When gaseous Ta(OH) is calculated with ωB97M(2)//PBE0-D3(BJ) (remark: spin-orbit coupling is treated only roughly), the energy of the quintet relative to the triplet is 47.8 kJ/mol and the triplet → BS singlet spin-state energy ΔE is 35.5 kJ/mol. When gaseous CoCl is calculated with PBE0-D3(BJ), the energy of the quintet relative to the triplet is 35.1 kJ/mol and the triplet → BS singlet spin-state energy ΔE is 75.9 kJ/mol. When gaseous CrCp2 is calculated with r²SCAN-D4//PBE0-D3(BJ) (remark: a ground state's spin is unsure), the energy of the quintet relative to the triplet is 48.2 kJ/mol and the triplet → BS singlet spin-state energy ΔE is 49.0 kJ/mol. We ran PW6B95-D3(BJ)//ωB97X-D3(BJ) on gaseous IrF5 (remark: a ground state's spin is unsure; strong spin-orbit coupling is left out) and found that its energy of the quintet relative to the triplet is 26.9 kJ/mol. When gaseous TaEt is calculated with ωB97M-V//PBE0-D3(BJ), the energy of the quintet relative to the triplet is 44.3 kJ/mol and the triplet → BS singlet spin-state energy ΔE is 30.7 kJ/mol. We ran PBE0-D3(BJ) on gaseous WF2 (remark: spin-orbit coupling is treated only roughly; a ground state's spin is unsure) and found that its energy of the quintet relative to the triplet is 2.1 kJ/mol and its triplet → BS singlet spin-state energy ΔE is 23.1 kJ/mol. We ran ωB97M(2)//PBE0-D3(BJ) on gaseous CoF and found that its energy of the quintet relative to the triplet is 25.0 kJ/mol. When gaseous Co(dmae)3 (dmae: 2-dimethylaminoethoxo) is calculated with ωB97M(2)//PBE0-D3(BJ) (remark: a ground state's spin is unsure), the energy of the quintet relative to the triplet is 37.8 kJ/mol and the triplet → BS singlet spin-state energy ΔE is 9.9 kJ/mol.